Task: estimate the r2SCAN result for Ru on Si's site in 4H-SiC (P63mc) (4H polytype, charge 0, on the Si site with 4 C at 1.89 to 1.90 Å) (remark: such values missed their lab check).
Answer: initial-state C 1s ΔBE referenced to the defect-free host (1 atom, distance to defect center 2.0 Å, algebraic minimum over 2 nonequivalent sites at that distance) 0.21 eV and mean C 1s BE shift vs. defect-free bulk in the initial-state approximation (3 atoms 2.0 Å from the defect centre, higher-valued of 2 groups at this distance) 0.33 eV

Task: estimate the transition-state theory on r2SCAN+rVV10 result for the reaction O-H* + Hf(MeCp)2Me2 → O-Hf(MeCp)2Me* + CH4 (Hf(MeCp)2Me2 = dimethylbis(methylcyclopentadienyl)hafnium) at a full inhibitor layer of (dimethylamino)trimethylsilane (bound by SiMe3(NMe2) + H* → SiC3H9* + C2H7N; 2.8 per nm²) on amorphous SiO2 surface bearing 4.1 OH groups per nm² (1.45 nm² cell, gas at 10 Pa) (remark: not checked against measurements; a spectator ligand has slipped on or left its metal; from a constrained structure, not a true saddle; one patch of a glass that a learned potential made; the slab has a lower form; with estimated vibrations).
Answer: lg(k_rev/s⁻¹), T = 250 °C 3.1